We ran r²SCAN+rVV10 on SrAuCrTe3 in P21/m and found that its number of electrons in occupied 5d states per Au atom is 9.8, its occupied Au 5d band center relative to the Fermi level is -4.74 eV, its number of electrons in occupied 3d states per Cr atom is 4.8, its occupied Cr 3d band center relative to the Fermi level is -2.80 eV, its number of electrons in occupied 5s states per Te atom is 1.8 and its occupied Te 5s band center relative to the Fermi level is -11.75 eV.
When C13H12N4O3S in P21/m is calculated with r²SCAN+rVV10 shifted to the HSE06 gap, the n(0) is 1.92, the electronic dielectric constant is 3.70, the index of refraction at 589 nm is 2.15, the long-wavelength birefringence is 0.747, the birefringence at 589 nm is 1.212 and the photon energy at which the direct absorption coefficient reaches 1 μm⁻¹ is 2.62 eV.